DFT-PBEsol gives Ti2Se (space group P63/mmc) a formation energy of -0.78 eV per atom.
DFT-HSE06 predicts that monoclinic Ge₅SSeTe₃ (space group Cm, #8) has a calculated smallest direct gap of 1.009 eV.
DFT-HSE06 gives trigonal Al₂LaSi₂ (space group P3̄m1, #164) (+1% biaxial strain in the (0001) plane) a volume of 21.9 Å³ per atom.
DFT-HSE06 predicts that Zn6S5Te (space group Cm) (+2% uniaxial strain along [010]) has a calculated band gap of 1.94 eV.